AuIn2Sn2 (No. 15), ε_[001] = +3.6%, uniaxial by PBE -> a 6.642 Å, b-axis length 11.71 Å, lattice parameter c 6.769 Å, mass density 8.390 g cm⁻³, nearest-neighbor distance averaged over all atoms 2.906 Å, shortest Sn nearest-neighbour distance 2.879 Å
InGaAlN3 (No. 156), ε_[0001] = -1.2%, uniaxial by PBEsol -> a 3.268 Å, lattice parameter c 7.985 Å, mass density 5.702 g cm⁻³, nearest-neighbor distance averaged over all atoms 1.941 Å, shortest Ga nearest-neighbour distance 1.941 Å, first-shell Ga bond distance (max.) 1.984 Å
LaBrCl2 (No. 6), ε_[100] = +1.5%, uniaxial by PBEsol -> a 7.613 Å, b-axis length 4.335 Å, lattice parameter c 7.608 Å, mass density 4.389 g cm⁻³, nearest-neighbor distance averaged over all atoms 2.950 Å, shortest La nearest-neighbour distance 2.900 Å
SrCr2Ga3 (Cmcm) by PBE -> a 10.52 Å, b-axis length 8.594 Å, lattice parameter c 5.058 Å